Computed values

Within rev-vdW-DF2//r²SCAN+rVV10, the reaction [C7H5O2]* + MoCl5 → Cl* + [C7H5O2]MoCl4 at a full inhibitor layer of benzoic acid (bound by PhCOOH + OH* → C7H5O2* + H2O; 3.4 per nm²) on amorphous SiO₂ film surface with an areal OH density of 4.1/nm² (surface cell area 1.45 nm²) (remark: not checked against measurements; one patch of a glass that a learned potential made; the slab has a lower form) is found to have an ETS relative to the separated reactants of 1.55 eV, a transition-state energy relative to the adsorbed state of 2.19 eV, a reaction energy to the adsorbed products, relative to the separated reactants of -0.99 eV and a reaction energy between isolated reactants and isolated products of -0.14 eV. Within rev-vdW-DF2//r²SCAN+rVV10, tricarbonyl(2,3-dimethylbutadiene)ruthenium adsorbed on TiN(111) with a full monolayer of O at the next-layer N lattice sites and 1/3 ML H bonded to O (surface cell area 0.93 nm²) (remark: not checked against measurements) is found to have an adsorption energy for molecular (undissociated) adsorption, negative if favourable of -0.72 eV. Bis(ethylcyclopentadienyl)ruthenium adsorbed on a full inhibitor layer of (dimethylamino)trimethylsilane (bound by SiMe3(NMe2) → SiC5H14N* + ½ H2; 2.2 per nm²), less one molecule per cell, on clean (101̄0) facet of Ru (A = 0.92 nm², P = 10 Pa) was studied in transition-state theory on r²SCAN+rVV10 (remark: not checked against measurements; crowded by its periodic images; its electronic state is in doubt; r2SCAN+rVV10's magnetism here may be an artefact; with estimated vibrations), where its lg θeq for molecular adsorption at 250 °C, with no reactions considered equals -1.5. Within rev-vdW-DF2//r²SCAN+rVV10, the reaction [C6H6N]* + Hf(OiPr)4 → OiPr* + [C6H6N]Hf(OiPr)3 (Hf(OiPr)4 = tetraisopropoxohafnium) at a full inhibitor layer of aniline (bound by aniline + OH* → C6H6N* + H2O; 4.2 per nm²), less one molecule per cell, on amorphous HfO₂ film surface with an areal OH density of 6.7/nm² (surface cell area 1.19 nm²) (remark: not checked against measurements; one patch of a glass that a learned potential made; the separated products may be too high) is found to have a reaction energy between isolated reactants and isolated products of 0.22 eV. The reaction MoO2Cl2 → MoO2Cl* + Cl* at a full inhibitor layer of (dimethylamino)trimethylsilane (bound by SiMe3(NMe2) → SiC5H14N* + ½ H2; 1.9 per nm²) on bare Cu(110) (1.08 nm² cell, gas at 10 Pa) was studied in transition-state theory on rev-vdW-DF2//r²SCAN+rVV10 (remark: not checked against measurements; from a constrained structure, not a true saddle; the top may be a constrained point on the way into the layer; with estimated vibrations), where its Arrhenius activation energy of the reaction from the adsorbed state at 400 °C equals 1.54 eV, its decadic logarithm of the rate coefficient in s⁻¹ for reaction out of the adsorbed state at 400 °C equals 2.0, its log10 of the back-reaction rate constant in s⁻¹ at 400 °C equals 1.2 and its log10 of the forward rate per site in s⁻¹ at 400 °C, ignoring the reverse reaction equals -2.0. Within transition-state theory on rev-vdW-DF2//r²SCAN+rVV10, the reaction RuCp2 → Ru(C5H5)* + C5H5* (RuCp2 = bis(cyclopentadienyl)ruthenium) on amorphous Al2O3 with 7.2 F per nm² (1.11 nm² cell, gas at 10 Pa) (remark: this method missed its lab check on sticking probabilities; a lower path may exist; a structure isn't fully relaxed; one patch of a glass that a learned potential made; the product can fall back, so it assumes a further step that takes 1 s; the slab has a lower form) is found to have a lg(r_net / s⁻¹) per site, competing pathways excluded, T = 150 °C of -37.9, a lg(r_net / s⁻¹) per site, competing pathways excluded, T = 250 °C of -33.1, a lg(r_net / s⁻¹) per site, competing pathways excluded, T = 350 °C of -29.9 and a lg(r_net / s⁻¹) per site, competing pathways excluded, T = 450 °C of -27.5. H2 adsorbed on a full inhibitor layer of benzenethiol (bound by PhSH → C6H5S* + ½ H2; 2.0 per nm²) on clean (110) facet of W (surface cell area 1.48 nm²) was studied in optB88-vdW//r²SCAN+rVV10 (remark: r2SCAN+rVV10 missed its lab check on layers' densities and losses), where its adsorption energy for molecular (undissociated) adsorption, negative if favourable equals -0.08 eV. The reaction C2H5* + H2 → C2H6 + H* at a full inhibitor layer of iodoethane (bound by EtI → C2H5* + I*; 2.6 per nm²) on clean (110) facet of Mo (surface cell area 1.54 nm²) was studied in r²SCAN+rVV10 (remark: this method missed its lab check on layers' densities and losses), where its reaction energy to the adsorbed products, relative to the separated reactants equals -0.83 eV, its reaction energy between isolated reactants and isolated products equals -0.51 eV and its desorption energy E_des of the gas-phase product equals 0.32 eV. H2 adsorbed on β-Si3N4(0001) with 6.0 OH and 6.0 NH per nm², carrying the product of O-H* + Ru(PhEt)(Et-chd) → O-Ru(PhEt)(Et-chd·H)* (surface cell area 1.50 nm²) was studied in HSE06-D3(BJ)//r²SCAN+rVV10 (remark: not checked against measurements; the slab has a lower form), where its adsorption energy for molecular (undissociated) adsorption, negative if favourable equals -0.11 eV.